Simulation summary

## C8H8Cu2Mo4N4O13 (P-1)
r²SCAN+rVV10 shifted to the HSE06 gap results
n(0): 2.16
high-frequency relative permittivity: 4.66
RI at 589 nm: 2.37
long-wavelength Δn: 0.295
589 nm birefringence: 0.477
direct absorption onset at α = 1 μm⁻¹: 1.99 eV

## Fe12NiGe3 (Pm-3m)
r²SCAN results
4p-projected electron count per Ge site in the occupied bands: 3.4
band center ε_4p − EF of occupied Ge states: -4.61 eV